First-principles data

pre-reaction complex of the gas-phase ligand exchange Si(CH3)3(OCH3) + Al(CH3)3 → Si(CH3)4 + Al(CH3O)(CH3)2, calculated as a singlet
functional: ωB97M-V//ωB97X-D3(BJ)
remark: not checked against measurements
ΔH_298 with respect to the isolated reactants: -83.3 kJ/mol

product complex of the gas-phase protolysis Rh(C2H4)2Cp + CH3SH → Rh(C2H4)2(CH3S) + CpH, calculated as a singlet
functional: r2SCAN-D4//ωB97X-D3(BJ)
remark: not checked against measurements
ΔH_298 with respect to the isolated reactants: 40.9 kJ/mol